Simulation summary

Ta(NMe2)5 adsorbed on α-cristobalite SiO2(101) with 4.9 Si-CH3 per nm², coverage 0.61 per nm², intact; rev-vdW-DF2//r2SCAN+rVV10 (remark: not checked against measurements); adsorption energy (negative if bound): -0.54 eV